[r2SCAN+rVV10//rev-vdW-DF2] the reaction Ru(PF3)5* → Ru(PF3)4* + PF3* on Ru(0001) precovered with 7.5 O per nm², 1.59 nm² cell (remark: this method puts whole depositions too far uphill; an adsorbed state may be short-lived): reaction energy (each species adsorbed separately) = -1.87 eV
[r2SCAN+rVV10//rev-vdW-DF2] the reaction CH2C* → CH2* + C* on Si-terminated C49-TiSi2(021) (axes a < c < b) (remark: not checked against measurements): reaction energy (each species adsorbed separately) = -0.40 eV
[rev-vdW-DF2] step MoF₂* + H* → MoF* + HF* on Mo₃Si(110) with Si termination (remark: this method puts whole depositions too far uphill): reaction energy (each species adsorbed separately) = 0.54 eV
[rev-vdW-DF2] loss of one H atom from adsorbed CH₂CH₂I to the W(110) surface, leaving CH₂ICH* and H* (remark: not checked against measurements): reaction energy (each species adsorbed separately) = -0.26 eV
[HSE06-D3(BJ)//r2SCAN+rVV10] a-SiO₂ slab with 4.1 surface OH per nm², reaction [C4H12NSi]* + Ru(chd)(CO)3 → [C4H12NSi]Ru(chd)(CO)2* + CO (Ru(chd)(CO)3 = tricarbonyl(1,3-cyclohexadiene)ruthenium) at a full inhibitor layer of bis(dimethylamino)dimethylsilane (bound by SiMe2(NMe2)2 + H* → SiC4H12N* + C2H7N; 2.1 per nm²), less one molecule per cell,, 1.45 nm² cell (remark: not checked against measurements; one patch of a glass that a learned potential made; the reference layer relaxed to a lower form; the slab has a lower form): reaction energy (from the separated reactants to the adsorbed products) = 0.56 eV, reaction energy (from the separated reactants to the separated products) = 0.72 eV
[RPBE//rev-vdW-DF2] reaction TiCpNCl* → TiNCl* + (Cp)* on N/Ti-terminated TiN(100) (remark: this method puts whole depositions too far uphill): reaction energy (each species adsorbed separately) = 1.43 eV
[HSE06-D3(BJ)//r2SCAN+rVV10 with a ωB97M-V cluster correction] Si₀.₅Ge₀.₅(100)-(2×1), with one F on each dimer atom, etch step (*Ge)SiF3 + *Ge-F → *Ge + *Ge + SiF4(g) (SiF4 leaving, with a neighbour's F; once the site has reacted with 2 F2), at a site where one Si atom starts bonded to F at 1.56, F at 1.59, F at 1.59, Ge at 2.36 Å, 1.22 nm² cell (remark: r2SCAN+rVV10 missed its lab check on desorption; one random arrangement of the alloy): reaction energy (to the separated products) = -0.03 eV, desorption energy of the gaseous product = 0.44 eV
[RPBE//rev-vdW-DF2] reaction MoOCl4* + SiH3* → MoOCl3* + SiH3Cl* on Si-terminated hexagonal MoSi2(10-11) (remark: this method puts whole depositions too far uphill): reaction energy (each species adsorbed separately) = -0.17 eV
[rev-vdW-DF2] Al(N(CH₃)₂)2F → Al(N(CH₃)₂)F + N(CH₃)₂ (all species adsorbed, RhAl(110), Al/Rh termination) (remark: this method puts whole depositions too far uphill): reaction energy (each species adsorbed separately) = 0.20 eV
[rev-vdW-DF2//r2SCAN+rVV10] hydroxylated m-ZrO₂(-111) with 4.5 bridging OH/nm², reaction [C4H8O]H* + Hf(NMe2)4 → [C4H8O]Hf(NMe2)3* + HNMe2 (Hf(NMe2)4 = tetrakis(dimethylamido)hafnium) at a full inhibitor layer of butanal (bound by butanal + H* → C4H9O*; 3.0 per nm²), 1.33 nm² cell (remark: not checked against measurements): reaction energy (from the separated reactants to the adsorbed products) = -0.92 eV, reaction energy (from the separated reactants to the separated products) = -0.30 eV
[rev-vdW-DF2//r2SCAN+rVV10] amorphous Ta2O5 with 4.7 OH per nm², reaction O-H* + Ru(EtCp)2 → O-Ru(EtCp)* + EtCpH (Ru(EtCp)2 = bis(ethylcyclopentadienyl)ruthenium) at a full inhibitor layer of butanethiol (bound by BuSH + OH* → C4H9S* + H2O; 3.1 per nm²), 1.27 nm² cell (remark: not checked against measurements; one patch of a glass that a learned potential made; the separated products may be too high; the slab has a lower form): reaction energy (from the separated reactants to the separated products) = 1.09 eV
[rev-vdW-DF2//r2SCAN+rVV10] F-covered Nb(110) (7.3 F atoms per nm² on the terrace), etch step *NbOF + *F → NbOF2(g) (the Nb is an adatom, and takes F from the terrace), 1.23 nm² cell (remark: not checked against measurements; the open-shell product is less sure): reaction energy (to the separated products) = 4.07 eV, desorption energy of the gaseous product = 3.66 eV
[r2SCAN+rVV10//rev-vdW-DF2] dissociation of adsorbed Mo(NH)I into adsorbed Mo(NH) and I on Mo/N-terminated β-Mo₂N(001) (remark: this method puts whole depositions too far uphill; the program warned about an electronic state): reaction energy (each species adsorbed separately) = 0.36 eV
[RPBE//rev-vdW-DF2] loss of one H atom from adsorbed CH₃CHC(O)CCHC to the Mo(110) surface, leaving CH₂CHC(O)CCHC* and H* (remark: not checked against measurements): reaction energy (each species adsorbed separately) = -0.31 eV
[rev-vdW-DF2] MoF₅_ads → MoF₄_ads + F_ads on silicon-terminated Mo₅Si₃(110) (remark: this method puts whole depositions too far uphill): reaction energy (each species adsorbed separately) = -0.16 eV
[r2SCAN+rVV10//rev-vdW-DF2] Me-amd* + SiCl₂* formation from SiCl₂N(C(CH₃)(NCH₃))(CH₃)* on (100)-oriented, Co/Si-terminated CoSi, Me-amd: N,N'-dimethylacetamidinate (remark: not checked against measurements; the slab's lower magnetic state isn't used): reaction energy (each species adsorbed separately) = 0.09 eV
[RPBE//rev-vdW-DF2] the reaction Al(C2H5)3Cl* → Al(C2H5)2Cl* + C2H5* on Al-terminated γ-TiAl(110) (remark: this method puts whole depositions too far uphill): reaction energy (each species adsorbed separately) = -0.30 eV
[RPBE//rev-vdW-DF2] H₂O_ads → OH_ads + H_ads on silicon-terminated TaSi₂(10-12) (remark: not checked against measurements): reaction energy (each species adsorbed separately) = -0.83 eV
[r2SCAN+rVV10] a-HfO₂ slab with 6.7 surface OH per nm², reaction OH* + EtOH → OEt* + H2O (EtOH = ethanol), 1.19 nm² cell (remark: not checked against measurements; one patch of a glass that a learned potential made): reaction energy (from the separated reactants to the adsorbed products) = -1.04 eV, reaction energy (from the separated reactants to the separated products) = -0.07 eV, desorption energy of the gaseous product = 0.97 eV
[optB88-vdW//rev-vdW-DF2] the reaction SiH2I* → SiH2* + I* on Si-terminated NiSi2(111) (remark: not checked against measurements): reaction energy (each species adsorbed separately) = -0.07 eV
[r2SCAN+rVV10//rev-vdW-DF2] CHNH₂(ads) → NH₂(ads) + CH(ads) on TiSi(210) (Si termination, cell axes b < c < a) (remark: not checked against measurements): reaction energy (each species adsorbed separately) = -0.19 eV
[optB88-vdW//rev-vdW-DF2] the reaction RuCl* + H* → Ru* + HCl* on Al-terminated RuAl(100) (remark: this method puts whole depositions too far uphill): reaction energy (each species adsorbed separately) = 1.98 eV
[r2SCAN+rVV10] porous organosilicate glass (SiCOH) with a CH3:Si ratio of 2:3 (Si₂₇C₁₈O₄₅H₅₄ model), reaction Si-CH3 + HF → Si-F + CH4 of one molecule with one Si-CH3 bond, at one 1.83 Å bond picked as typical, with the attacked Si bonded to 3 O and 1 C, and the leaving C to 3 H and 1 Si at angles of 110°, 110° and 112° to the bond (remark: this method missed its lab check on reaction energies; the glass is a bond-switching model): reaction energy (from the free gas and the empty glass, with the by-product removed to the gas, negative if favourable) = -1.58 eV
[rev-vdW-DF2//r2SCAN+rVV10] a-Al₂O₃ slab with 7.2 surface OH per nm², reaction O-H* + HfCp2Cl2 → O-Hf(C5H5)2Cl* + HCl (HfCp2Cl2 = dichlorobis(cyclopentadienyl)hafnium), 1.11 nm² cell (remark: not checked against measurements; one patch of a glass that a learned potential made; the slab has a lower form): reaction energy (from the separated reactants to the adsorbed products) = -0.74 eV, reaction energy (from the separated reactants to the separated products) = -0.54 eV, desorption energy of the gaseous product = 0.20 eV
[optB88-vdW//rev-vdW-DF2] surface reaction SiCl₂OCH₃_ads → CH₃O_ads + SiCl₂_ads on NbSi₂(10-12), Si termination (remark: not checked against measurements): reaction energy (each species adsorbed separately) = 0.15 eV
[RPBE//rev-vdW-DF2] the reaction Rh(chd)* + O* → Rh(cyclo[CH2CHCHCHCHCH])* + OH* on Rh(111), chd: 1,3-cyclohexadiene (remark: this method puts whole depositions too far uphill): reaction energy (each species adsorbed separately) = 0.60 eV
[r2SCAN+rVV10//rev-vdW-DF2] dissociation of SiH₂OC(CH₃)(CHC(CH₃)(O))* into acac* and SiH₂* on Si-terminated RhSi(011) (MnP structure, b < a < c setting), acac: acetylacetonate (remark: not checked against measurements): reaction energy (each species adsorbed separately) = 0.83 eV
[r2SCAN+rVV10] Cu(111) (clean surface), reaction AlMe2(OiPr) → C5H12AlO* + H* (by C-H scission; AlMe2(OiPr) = isopropoxodimethylaluminium), 0.88 nm² cell (remark: not checked against measurements): reaction energy (from the separated reactants to the adsorbed products) = -0.97 eV
[r2SCAN+rVV10//rev-vdW-DF2] reaction of adsorbed NH₃ with adsorbed Cl to give adsorbed NH₂ and HCl on silicon-terminated PtSi(011) (lattice constants b < a < c) (remark: not checked against measurements): reaction energy (each species adsorbed separately) = 1.54 eV
[RPBE//rev-vdW-DF2] the reaction Al(acac)(CH3)2* → Al(CH3)2* + acac* on Al/Co-terminated CoAl(110), acac: acetylacetonate (remark: this method puts whole depositions too far uphill): reaction energy (each species adsorbed separately) = 0.33 eV
[optB88-vdW//rev-vdW-DF2] SiH₂N(CH₃)₂* → N(CH₃)₂* + SiH₂* over Ni-terminated δ-Ni₂Si (100) (b < a < c) (remark: not checked against measurements): reaction energy (each species adsorbed separately) = 0.51 eV
[rev-vdW-DF2 on r2SCAN+rVV10 geometries] Zr₂Al₂O₇ in non-crystalline form, reaction Al-O + NH3 → Al-NH2 + H-O of one molecule with one Al-O bond, at one 1.85 Å bond picked for a low transition state, with the attacked Al bonded to 5 O, and the leaving O to 1 Al and 3 Zr at angles of 91°, 101° and 110° to the bond (remark: the same calculation in r2SCAN+rVV10 missed its lab check on reaction energies; a learned potential made the glass; other bonds change too; the search is unsure in glasses with a metal; the attacked bond doesn't fully break): reaction energy (from the free gas and the empty glass, negative if favourable) = 0.91 eV